Simulation summary

With DFT (r2SCAN), we obtain for Pd substituting for Ti in α-Ti in P63/mmc (1 in 36) a density of states within about 0.4 eV of the Fermi level of 1.159 states/eV per atom.
Calculations on neutral Bᵢ in Zr₄CuC₂ in Cmcm (28-atom cell) with DFT (r2SCAN) yield a density of states within about 0.4 eV of the Fermi level of 0.551 states/eV per atom.
With rev-vdW-DF2, we obtain for Sn substituting for In in Sr6In2NF in Fm-3m (1 in 8) (remark: doubtful) a density of states within about 0.4 eV of the Fermi level of 0.597 states/eV per atom.
Calculations on Hg substituting for Zn (site 1 of 2) in HfAu5Zn4 in P4/mmm (1 in 16) with r²SCAN+D3(BJ)-ATM yield a density of states within about 0.4 eV of the Fermi level of 0.366 states/eV per atom.
With vdW-DF3-opt1, we obtain for TiTa₅NiPt in Pmm2 a density of states within about 0.4 eV of the Fermi level of 0.778 states/eV per atom and an energy of mixing from TiTa5Pt2 and TiTa5Ni2 in the P-4m2 structure of 3.467 meV/atom.
Calculations on RhCu₇ in Fm3̄m with r²SCAN+SOC yield a density of states within about 0.4 eV of the Fermi level of 0.467 states/eV per atom.
With hybrid DFT (HSE06), we obtain for Si_Sn in Rh₇Sn in Fm3̄m (1 in 4) a density of states within about 0.4 eV of the Fermi level of 0.722 states/eV per atom.
Calculations on W_Ti in Ti₂Ga in I4/mmm (1 in 18) with r²SCAN+SOC yield a density of states within about 0.4 eV of the Fermi level of 0.734 states/eV per atom.
Calculations on In substituting for Hg in Cu2HgGeSe2Te2 in C2 (1 in 4) with hybrid DFT (HSE06) yield a density of states within about 0.4 eV of the Fermi level of 0.136 states/eV per atom.
With r²SCAN+rVV10, we obtain for Ti₃Al in I4/mmm a density of states within about 0.4 eV of the Fermi level of 0.993 states/eV per atom.
Calculations on Ti₅Si₂N₃ in Immm with BEEF-vdW yield a density of states within about 0.4 eV of the Fermi level of 0.674 states/eV per atom.
With DFT (r2SCAN), we obtain for Nb_W in WRu₂ in C2/c (1 in 16) a density of states within about 0.4 eV of the Fermi level of 0.753 states/eV per atom.